First-principles data

LaNi4Zn (Cmmm) by r2SCAN meta-GGA => average QTAIM atomic volume of La 19.7 Å^3, average QTAIM atomic volume of Ni 13.4 Å^3, average QTAIM atomic volume of Zn 13.5 Å^3
Sc8AlC4 (I4/m) by r2SCAN meta-GGA => average QTAIM atomic volume of Sc 12.8 Å^3, average QTAIM atomic volume of Al 43.0 Å^3, average QTAIM atomic volume of C 19.5 Å^3
Y6Mg5Ge (Cmmm) by r2SCAN meta-GGA => average QTAIM atomic volume of Y 22.3 Å^3, average QTAIM atomic volume of Mg 28.9 Å^3, average QTAIM atomic volume of Ge 39.0 Å^3
C12H8CoN4 (C2/c) by r²SCAN+rVV10 => average QTAIM atomic volume of Co 12.6 Å^3, average QTAIM atomic volume of C 10.4 Å^3, average QTAIM atomic volume of N 13.5 Å^3, average QTAIM atomic volume of H 6.4 Å^3
NaGe2N3 (Cmc2_1) by r2SCAN meta-GGA => average QTAIM atomic volume of Na 8.2 Å^3, average QTAIM atomic volume of Ge 8.8 Å^3, average QTAIM atomic volume of N 15.7 Å^3
Ca5Pb9MnSi9O33 (P-6) by r²SCAN+U => average QTAIM atomic volume of Ca 11.9 Å^3, average QTAIM atomic volume of Pb 26.1 Å^3, average QTAIM atomic volume of Mn 11.4 Å^3, average QTAIM atomic volume of Si 2.8 Å^3, average QTAIM atomic volume of O 15.5 Å^3
Ca2Pt2In (C2/c) by r2SCAN meta-GGA => average QTAIM atomic volume of Ca 14.1 Å^3, average QTAIM atomic volume of Pt 29.7 Å^3, average QTAIM atomic volume of In 25.7 Å^3
Zr2Ti3Co4 (P2_1/c) by r2SCAN meta-GGA => average QTAIM atomic volume of Zr 14.8 Å^3, average QTAIM atomic volume of Ti 10.6 Å^3, average QTAIM atomic volume of Co 18.3 Å^3
MgThSe3 (Cmcm) by r2SCAN meta-GGA => average QTAIM atomic volume of Mg 6.1 Å^3, average QTAIM atomic volume of Th 21.4 Å^3, average QTAIM atomic volume of Se 31.7 Å^3
ThH2S (Pmmn) by r2SCAN meta-GGA => average QTAIM atomic volume of Th 19.3 Å^3, average QTAIM atomic volume of H 6.9 Å^3, average QTAIM atomic volume of S 24.3 Å^3
YNiRhGa2 (I-4m2) by r2SCAN meta-GGA => average QTAIM atomic volume of Y 15.7 Å^3, average QTAIM atomic volume of Ni 15.1 Å^3, average QTAIM atomic volume of Rh 20.3 Å^3, average QTAIM atomic volume of Ga 16.6 Å^3
Zr4Sb2AsP (P-3m1) by r2SCAN meta-GGA => average QTAIM atomic volume of Zr 15.0 Å^3, average QTAIM atomic volume of Sb 32.1 Å^3, average QTAIM atomic volume of As 26.1 Å^3, average QTAIM atomic volume of P 24.4 Å^3
SrPd7Bi2P2 (C2/m) by r2SCAN meta-GGA => average QTAIM atomic volume of Sr 18.9 Å^3, average QTAIM atomic volume of Pd 19.8 Å^3, average QTAIM atomic volume of Bi 23.9 Å^3, average QTAIM atomic volume of P 15.4 Å^3
Ca2NiCuN (P4/mmm) by r2SCAN meta-GGA => average QTAIM atomic volume of Ca 13.6 Å^3, average QTAIM atomic volume of Ni 18.4 Å^3, average QTAIM atomic volume of Cu 28.0 Å^3, average QTAIM atomic volume of N 13.6 Å^3
ScTaRh2Bi2 (Pmn2_1) by r2SCAN meta-GGA => average QTAIM atomic volume of Sc 11.9 Å^3, average QTAIM atomic volume of Ta 16.6 Å^3, average QTAIM atomic volume of Rh 22.2 Å^3, average QTAIM atomic volume of Bi 27.1 Å^3
Ta2Pd4Pt (C2/m) by r2SCAN meta-GGA => average QTAIM atomic volume of Ta 13.0 Å^3, average QTAIM atomic volume of Pd 16.1 Å^3, average QTAIM atomic volume of Pt 18.1 Å^3
HfTaSe4 (P2/m) by r²SCAN+rVV10 => average QTAIM atomic volume of Hf 12.9 Å^3, average QTAIM atomic volume of Ta 13.7 Å^3, average QTAIM atomic volume of Se 29.4 Å^3
TiAlGe (P4/nmm) by r2SCAN meta-GGA => average QTAIM atomic volume of Ti 11.6 Å^3, average QTAIM atomic volume of Al 11.4 Å^3, average QTAIM atomic volume of Ge 26.8 Å^3
ZrRh (Cmcm) by r2SCAN meta-GGA => average QTAIM atomic volume of Zr 13.6 Å^3, average QTAIM atomic volume of Rh 22.5 Å^3
C9H10ClCuNO3P (P-1) by r²SCAN+rVV10 => average QTAIM atomic volume of N 19.3 Å^3, average QTAIM atomic volume of H 5.6 Å^3, average QTAIM atomic volume of Cu 15.0 Å^3, average QTAIM atomic volume of C 9.9 Å^3, average QTAIM atomic volume of P 18.8 Å^3, average QTAIM atomic volume of O 16.5 Å^3
La2Ni3Zn2 (C2/m) by r2SCAN meta-GGA => average QTAIM atomic volume of La 22.0 Å^3, average QTAIM atomic volume of Ni 17.0 Å^3, average QTAIM atomic volume of Zn 16.3 Å^3
Nb2InB (P63/mmc) by r2SCAN meta-GGA => average QTAIM atomic volume of Nb 15.0 Å^3, average QTAIM atomic volume of In 23.9 Å^3, average QTAIM atomic volume of B 12.2 Å^3
V14MoAu (P4/mmm) by r2SCAN meta-GGA => average QTAIM atomic volume of V 12.6 Å^3, average QTAIM atomic volume of Mo 19.1 Å^3, average QTAIM atomic volume of Au 22.6 Å^3
Sr2PbTiO6 (P2_1/c) by r2SCAN meta-GGA => average QTAIM atomic volume of Sr 16.0 Å^3, average QTAIM atomic volume of Pb 13.1 Å^3, average QTAIM atomic volume of Ti 6.8 Å^3, average QTAIM atomic volume of O 13.4 Å^3
β-HfNCl by r²SCAN+rVV10 => average QTAIM atomic volume of Hf 10.9 Å^3, average QTAIM atomic volume of N 12.8 Å^3, average QTAIM atomic volume of Cl 27.0 Å^3
CaLaRhPt (Amm2) by r2SCAN meta-GGA => average QTAIM atomic volume of Ca 13.6 Å^3, average QTAIM atomic volume of La 22.5 Å^3, average QTAIM atomic volume of Rh 26.7 Å^3, average QTAIM atomic volume of Pt 30.2 Å^3
Ba6RhN (C2/m) by r²SCAN+rVV10 => average QTAIM atomic volume of Ba 47.5 Å^3, average QTAIM atomic volume of Rh 43.5 Å^3, average QTAIM atomic volume of N 20.6 Å^3
Mn2CuGa4 (I4/mmm) by r2SCAN meta-GGA => average QTAIM atomic volume of Mn 12.4 Å^3, average QTAIM atomic volume of Cu 13.7 Å^3, average QTAIM atomic volume of Ga 16.6 Å^3
orthorhombic langbeinite-type K2Ca2(SO4)3 by r2SCAN meta-GGA => average QTAIM atomic volume of K 19.9 Å^3, average QTAIM atomic volume of Ca 12.1 Å^3, average QTAIM atomic volume of S 3.5 Å^3, average QTAIM atomic volume of O 16.5 Å^3
Au2AgGa (P4/mmm) by r2SCAN meta-GGA => average QTAIM atomic volume of Au 19.9 Å^3, average QTAIM atomic volume of Ag 16.4 Å^3, average QTAIM atomic volume of Ga 12.2 Å^3
K2LaNpO6 (Fm-3m) by r2SCAN meta-GGA => average QTAIM atomic volume of K 19.7 Å^3, average QTAIM atomic volume of La 18.6 Å^3, average QTAIM atomic volume of Np 13.1 Å^3, average QTAIM atomic volume of O 16.4 Å^3
Dy5Ni2In4 (Pbam) by r2SCAN meta-GGA => average QTAIM atomic volume of Dy 18.5 Å^3, average QTAIM atomic volume of Ni 20.6 Å^3, average QTAIM atomic volume of In 29.9 Å^3